At the r2SCAN+DMFT at 600 K with a fixed double counting, paramagnetic level, Cu3Au-type MnZn3 shows a DMFT bandgap E_g in the PM phase of 0.0 eV, a largest equal-time local moment ⟨m_z²⟩^(1/2) from dynamical mean-field theory (DMFT) of 2.68 Bohr magnetons and a largest persistent on-site moment along one axis in the paramagnetic DMFT solution of 2.20 Bohr magnetons.

At the PBEsol+DMFT at 600 K with J = 0.95 eV and a fixed double counting, paramagnetic level, Ta2Mn3Ru [P63/mmc] (j: 0.95, double counting: fixed, bands: pbesol, kelvin: 600) shows a DMFT bandgap E_g in the PM phase of 0.0 eV, a DMFT mass enhancement of 3.40, a linear specific-heat coefficient γ (DMFT, per f.u.) of 85.2 mJ/(mol K²), a largest persistent on-site moment along one axis in the paramagnetic DMFT solution of 1.90 Bohr magnetons and a largest equal-time local moment ⟨m_z²⟩^(1/2) from dynamical mean-field theory (DMFT) of 2.77 Bohr magnetons.

According to PBEsol+DMFT at 600 K with a fixed double counting, paramagnetic, Fe5Sb4 [Imm2] has a DMFT bandgap E_g in the PM phase of 0.0 eV, a largest equal-time local moment ⟨m_z²⟩^(1/2) from dynamical mean-field theory (DMFT) of 2.45 Bohr magnetons and a local magnetic moment at long times in dynamical mean-field theory of 2.06 Bohr magnetons.

At the r2SCAN+DMFT at 600 K with a fixed double counting, paramagnetic level, orthorhombic V5GaC2 [Amm2, orthorhombic] (double counting: fixed, bands: r2scan, kelvin: 600) shows a DMFT bandgap E_g in the PM phase of 0.0 eV, a DMFT mass enhancement of 1.27, a linear specific-heat coefficient γ (DMFT, per f.u.) of 19.9 mJ/(mol K²), a largest persistent on-site moment along one axis in the paramagnetic DMFT solution of 0.42 Bohr magnetons and a largest equal-time local moment ⟨m_z²⟩^(1/2) from dynamical mean-field theory (DMFT) of 1.96 Bohr magnetons.

According to r2SCAN+DMFT at 600 K with a fixed double counting, paramagnetic, CsMo6Te7 [R-3] has a DMFT bandgap E_g in the PM phase of 0.0 eV, a DMFT mass enhancement of 1.06, a linear specific-heat coefficient γ (DMFT, per f.u.) of 14.0 mJ/(mol K²), an instantaneous local moment from dynamical mean-field theory of 1.731 Bohr magnetons and a local magnetic moment at long times in dynamical mean-field theory of 0.09 Bohr magnetons.

According to r2SCAN+DMFT at 600 K with J = 0.57 eV and a fixed double counting, paramagnetic, Ti3FeAs2 [P21/m] (j: 0.57, double counting: fixed, bands: r2scan, kelvin: 600) has a DMFT bandgap E_g in the PM phase of 0.0 eV, a largest persistent on-site moment along one axis in the paramagnetic DMFT solution of 1.16 Bohr magnetons and a largest equal-time local moment ⟨m_z²⟩^(1/2) from dynamical mean-field theory (DMFT) of 1.942 Bohr magnetons.

According to r2SCAN+DMFT at 600 K with a fixed double counting, paramagnetic, inverse Heusler Fe2CoGa has a DMFT bandgap E_g in the PM phase of 0.0 eV, a largest equal-time local moment ⟨m_z²⟩^(1/2) from dynamical mean-field theory (DMFT) of 2.69 Bohr magnetons and a largest persistent on-site moment along one axis in the paramagnetic DMFT solution of 2.43 Bohr magnetons.

According to r2SCAN+DMFT at 600 K with a fixed double counting, paramagnetic, monoclinic Co5Ge3 [C2/c, monoclinic] has a DMFT bandgap E_g in the PM phase of 0.0 eV, a largest equal-time local moment ⟨m_z²⟩^(1/2) from dynamical mean-field theory (DMFT) of 1.44 Bohr magnetons and a largest persistent on-site moment along one axis in the paramagnetic DMFT solution of 0.36 Bohr magnetons.

At the r2SCAN+DMFT at 600 K with a fixed double counting, paramagnetic level, rhombohedral ordered Hf0.75Ti0.25C [R-3m, rhombohedral] (double counting: fixed, bands: r2scan, kelvin: 600) shows a DMFT bandgap E_g in the PM phase of 0.0 eV and a DMFT mass enhancement of 1.01.

At the r2SCAN+DMFT at 600 K with a fixed double counting, paramagnetic level, Ca2RhIrO6 [C2/m] (double counting: fixed, bands: r2scan, kelvin: 600) shows a DMFT bandgap E_g in the PM phase of 0.0 eV, a DMFT mass enhancement of 1.02, a largest persistent on-site moment along one axis in the paramagnetic DMFT solution of 0.09 Bohr magnetons and a largest equal-time local moment ⟨m_z²⟩^(1/2) from dynamical mean-field theory (DMFT) of 1.13 Bohr magnetons.

According to PBEsol+DMFT at 600 K with a fixed double counting, paramagnetic, tetragonal Ti3Tc2Sn [P4/mmm, tetragonal] has a DMFT bandgap E_g in the PM phase of 0.0 eV, a DMFT mass enhancement of 1.14, a linear specific-heat coefficient γ (DMFT, per f.u.) of 5.0 mJ/(mol K²), a largest equal-time local moment ⟨m_z²⟩^(1/2) from dynamical mean-field theory (DMFT) of 1.65 Bohr magnetons and a largest persistent on-site moment along one axis in the paramagnetic DMFT solution of 0.10 Bohr magnetons.

According to r2SCAN+DMFT at 600 K with a fixed double counting, paramagnetic, Y3Ni6Zn5 [Immm] has a DMFT bandgap E_g in the PM phase of 0.0 eV, a DMFT mass enhancement of 1.13, an instantaneous local moment from dynamical mean-field theory of 0.953 Bohr magnetons and a local magnetic moment at long times in dynamical mean-field theory of 0.06 Bohr magnetons.

According to PBEsol+DMFT at 300 K with a fixed double counting, paramagnetic, MnFeB2 [Amm2] (double counting: fixed, bands: pbesol, kelvin: 300) has a DMFT bandgap E_g in the PM phase of 0.0 eV, a DMFT mass enhancement of 4.80, a linear specific-heat coefficient γ (DMFT, per f.u.) of 107.3 mJ/(mol K²), a largest persistent on-site moment along one axis in the paramagnetic DMFT solution of 1.40 Bohr magnetons and a largest equal-time local moment ⟨m_z²⟩^(1/2) from dynamical mean-field theory (DMFT) of 2.39 Bohr magnetons.

At the r2SCAN+DMFT at 600 K with a fixed double counting, paramagnetic level, hexagonal Fe3SnGe2 [P6/mmm, hexagonal] shows a DMFT bandgap E_g in the PM phase of 0.0 eV, a largest equal-time local moment ⟨m_z²⟩^(1/2) from dynamical mean-field theory (DMFT) of 1.99 Bohr magnetons and a largest persistent on-site moment along one axis in the paramagnetic DMFT solution of 1.10 Bohr magnetons.

At the PBEsol+DMFT at 600 K with a fixed double counting, paramagnetic level, MnGaAl [P4/nmm] (double counting: fixed, bands: pbesol, kelvin: 600) shows a DMFT bandgap E_g in the PM phase of 0.0 eV, a largest persistent on-site moment along one axis in the paramagnetic DMFT solution of 2.26 Bohr magnetons and a largest equal-time local moment ⟨m_z²⟩^(1/2) from dynamical mean-field theory (DMFT) of 2.79 Bohr magnetons.

According to PBEsol+DMFT at 600 K with a fixed double counting, paramagnetic, cubic NiCu7 [Fm-3m, cubic] has a DMFT bandgap E_g in the PM phase of 0.0 eV, a DMFT mass enhancement of 1.15, a linear specific-heat coefficient γ (DMFT, per f.u.) of 7.1 mJ/(mol K²), a largest equal-time local moment ⟨m_z²⟩^(1/2) from dynamical mean-field theory (DMFT) of 0.95 Bohr magnetons and a largest persistent on-site moment along one axis in the paramagnetic DMFT solution of 0.08 Bohr magnetons.

According to PBEsol+DMFT at 600 K with a fixed double counting, paramagnetic, trigonal Ti3TaIn2N2 [P3m1, trigonal] has a DMFT bandgap E_g in the PM phase of 0.0 eV, a DMFT mass enhancement of 1.16, a linear specific-heat coefficient γ (DMFT, per f.u.) of 12.2 mJ/(mol K²), a largest equal-time local moment ⟨m_z²⟩^(1/2) from dynamical mean-field theory (DMFT) of 1.57 Bohr magnetons and a largest persistent on-site moment along one axis in the paramagnetic DMFT solution of 0.13 Bohr magnetons.

At the PBEsol+DMFT at 600 K with a fixed double counting, paramagnetic level, monoclinic TaCo2B [P2_1/c, monoclinic] shows a DMFT bandgap E_g in the PM phase of 0.0 eV, a DMFT mass enhancement of 1.39, a linear specific-heat coefficient γ (DMFT, per f.u.) of 11.4 mJ/(mol K²), a largest equal-time local moment ⟨m_z²⟩^(1/2) from dynamical mean-field theory (DMFT) of 1.47 Bohr magnetons and a largest persistent on-site moment along one axis in the paramagnetic DMFT solution of 0.27 Bohr magnetons.

At the r2SCAN+DMFT at 600 K with a fixed double counting, paramagnetic level, Fe2NiSi [F-43m] shows a DMFT bandgap E_g in the PM phase of 0.0 eV.

According to r2SCAN+DMFT at 600 K with U = 3 eV and a fixed double counting, paramagnetic, cubic Co2MnSn [Fm-3m, cubic] (u: 3.0, double counting: fixed, bands: r2scan, kelvin: 600) has a DMFT bandgap E_g in the PM phase of 0.0 eV, a largest persistent on-site moment along one axis in the paramagnetic DMFT solution of 3.40 Bohr magnetons and a largest equal-time local moment ⟨m_z²⟩^(1/2) from dynamical mean-field theory (DMFT) of 3.60 Bohr magnetons.

According to r2SCAN+DMFT at 600 K, paramagnetic, CoMnN2 [R3m] has a DMFT bandgap E_g in the PM phase of 0.0 eV.

At the PBEsol+DMFT at 600 K with a fixed double counting, paramagnetic level, monoclinic VCoIr [P2_1/m, monoclinic] (double counting: fixed, bands: pbesol, kelvin: 600) shows a DMFT bandgap E_g in the PM phase of 0.0 eV, a DMFT mass enhancement of 1.47, a linear specific-heat coefficient γ (DMFT, per f.u.) of 15.1 mJ/(mol K²), a largest persistent on-site moment along one axis in the paramagnetic DMFT solution of 0.40 Bohr magnetons and a largest equal-time local moment ⟨m_z²⟩^(1/2) from dynamical mean-field theory (DMFT) of 1.88 Bohr magnetons.

According to r2SCAN+DMFT at 600 K with a fixed double counting, paramagnetic, orthorhombic Mn2B has a DMFT bandgap E_g in the PM phase of 0.0 eV, a largest equal-time local moment ⟨m_z²⟩^(1/2) from dynamical mean-field theory (DMFT) of 2.00 Bohr magnetons and a largest persistent on-site moment along one axis in the paramagnetic DMFT solution of 0.43 Bohr magnetons. In experiments on Mn2B (phase not stated), the band gap is 0 eV (a metal, no gap).

According to r2SCAN+DMFT at 600 K, paramagnetic, rock-salt TaN (double counting: following, bands: r2scan, kelvin: 600) has a DMFT bandgap E_g in the PM phase of 0.0 eV, a DMFT mass enhancement of 1.07 and an instantaneous local moment from dynamical mean-field theory of 1.547 Bohr magnetons. When TaN (NaCl type, Fm-3m) is measured, the band gap is 0 eV (a metal, no gap).

At the PBEsol+DMFT at 600 K with U = 8.5 eV and a fixed double counting, paramagnetic level, orthorhombic SrNi2P4 [Fddd, orthorhombic] (u: 8.5, double counting: fixed, bands: pbesol, kelvin: 600) shows a DMFT bandgap E_g in the PM phase of 0.0 eV, a DMFT mass enhancement of 1.18, a linear specific-heat coefficient γ (DMFT, per f.u.) of 6.8 mJ/(mol K²), a largest persistent on-site moment along one axis in the paramagnetic DMFT solution of 0.07 Bohr magnetons and a largest equal-time local moment ⟨m_z²⟩^(1/2) from dynamical mean-field theory (DMFT) of 0.97 Bohr magnetons.

At the PBEsol+DMFT at 600 K with U = 8.9 eV, paramagnetic level, orthorhombic MgV2O5 [Cmcm, orthorhombic] (u: 8.9, double counting: following, bands: pbesol, kelvin: 600) shows a DMFT bandgap E_g in the PM phase of 1.11 eV, a largest persistent on-site moment along one axis in the paramagnetic DMFT solution of 1.02 Bohr magnetons and a largest equal-time local moment ⟨m_z²⟩^(1/2) from dynamical mean-field theory (DMFT) of 1.58 Bohr magnetons.

At the r2SCAN+DMFT at 600 K with a fixed double counting, paramagnetic level, hexagonal MgTi5Ga3 [P6_3/mcm, hexagonal] shows a DMFT bandgap E_g in the PM phase of 0.0 eV, a DMFT mass enhancement of 1.20, a linear specific-heat coefficient γ (DMFT, per f.u.) of 22.5 mJ/(mol K²), a largest equal-time local moment ⟨m_z²⟩^(1/2) from dynamical mean-field theory (DMFT) of 1.63 Bohr magnetons and a largest persistent on-site moment along one axis in the paramagnetic DMFT solution of 0.20 Bohr magnetons.

According to PBEsol+DMFT at 600 K with a fixed double counting, paramagnetic, tetragonal NbNi4As2 [P4_2/mnm, tetragonal] has a DMFT bandgap E_g in the PM phase of 0.0 eV, a DMFT mass enhancement of 1.36, a linear specific-heat coefficient γ (DMFT, per f.u.) of 17.5 mJ/(mol K²), a largest equal-time local moment ⟨m_z²⟩^(1/2) from dynamical mean-field theory (DMFT) of 1.77 Bohr magnetons and a largest persistent on-site moment along one axis in the paramagnetic DMFT solution of 0.17 Bohr magnetons.

According to r2SCAN+DMFT at 600 K with a fixed double counting, paramagnetic, monoclinic Li3Ca2Ni3N3 [P2/m, monoclinic] (double counting: fixed, bands: r2scan, kelvin: 600) has a DMFT bandgap E_g in the PM phase of 0.0 eV, a largest persistent on-site moment along one axis in the paramagnetic DMFT solution of 0.28 Bohr magnetons and a largest equal-time local moment ⟨m_z²⟩^(1/2) from dynamical mean-field theory (DMFT) of 1.04 Bohr magnetons.

At the PBEsol+DMFT at 600 K with a fixed double counting, paramagnetic level, Co2GaAl [Fm-3m] (double counting: fixed, bands: pbesol, kelvin: 600) shows a DMFT bandgap E_g in the PM phase of 0.0 eV, a DMFT mass enhancement of 1.48, a linear specific-heat coefficient γ (DMFT, per f.u.) of 5.6 mJ/(mol K²), a largest persistent on-site moment along one axis in the paramagnetic DMFT solution of 0.19 Bohr magnetons and a largest equal-time local moment ⟨m_z²⟩^(1/2) from dynamical mean-field theory (DMFT) of 1.35 Bohr magnetons.

At the PBEsol+DMFT at 600 K with a fixed double counting, paramagnetic level, orthorhombic HfFeAl [Cmcm, orthorhombic] (double counting: fixed, bands: pbesol, kelvin: 600) shows a DMFT bandgap E_g in the PM phase of 0.0 eV, a DMFT mass enhancement of 1.77, a linear specific-heat coefficient γ (DMFT, per f.u.) of 16.9 mJ/(mol K²), a largest persistent on-site moment along one axis in the paramagnetic DMFT solution of 1.00 Bohr magnetons and a largest equal-time local moment ⟨m_z²⟩^(1/2) from dynamical mean-field theory (DMFT) of 2.03 Bohr magnetons.

According to PBEsol+DMFT at 600 K with a fixed double counting, paramagnetic, tetragonal MgCo2Si [P4/mmm, tetragonal] has a DMFT bandgap E_g in the PM phase of 0.0 eV, a DMFT mass enhancement of 1.50, a linear specific-heat coefficient γ (DMFT, per f.u.) of 9.6 mJ/(mol K²), a largest equal-time local moment ⟨m_z²⟩^(1/2) from dynamical mean-field theory (DMFT) of 1.31 Bohr magnetons and a largest persistent on-site moment along one axis in the paramagnetic DMFT solution of 0.19 Bohr magnetons.